Calculations on interstitial H near the interface of nitrided SiO2 on 4H-SiC(11-20) (3.8 Å into the 4H-SiC from interface 2, bonded to 1 C + 1 Si at charge +1, bonded to 3 Si at charge -1) with r2SCAN meta-GGA (remark: one site in one model; a metastable level in HSE06; the same calculation in HSE06 missed its lab check) yield a thermodynamic transition level ε(+1/0) relative to the 4H-SiC valence band maximum of 1.99 eV and a thermodynamic transition level ε(0/-1) relative to the 4H-SiC valence band maximum of 0.80 eV.